We ran r2SCAN on MnSc3N4 (space group Pm-3m) and found that its largest atomic moment is 3.60 μB, its magnetisation is 0.53 T, its size of the spin polarisation at Fermi level is 60 % and its lead of parallel spins over the best other order is 35 meV per magnetic atom.
We ran r²SCAN+rVV10 on GaS (0001) [P6_3/mmc] on top of BN (0001) [P6_3/mmc] and found that its work of separation is 0.280 J/m², its shortest distance across is 3.40 Å and its interface dipole is 0.182 eV.